| crystal | space group | case | method | result |
|---|---|---|---|---|
| cubic AlPdScZn | F-43m | - | PET-OMAD-S (machine-learned potential) | longitudinal sound speed in the polycrystalline material 4.983 km/s; polycrystalline shear wave velocity 2.357 km/s; Θ_D (elastic) 315.5 K |
| GaAlNP | P3m1 | (11-20) surface, 6.9 Å film | AM05 | electron affinity 3.7 eV |